RPBE on rescaled r²SCAN geometries predicts that cleavage through a sheet of Cu on Ag sites in the (111) plane of Ag (Fm-3m) (3.42 Cu per nm² or 1 per 4 primitive cells of the plane, neutral cell, cut between atomic planes 2.37 Å apart) (remark: the same calculation in r2SCAN missed its lab check) has a change in relaxed cleavage energy per copper atom (energy of segregation from the crystal to the cleaved surface, negative means embrittlement) of 0.14 eV and a relaxed (W_sep − W_sep,pure)/W_sep,pure of 6.3 %.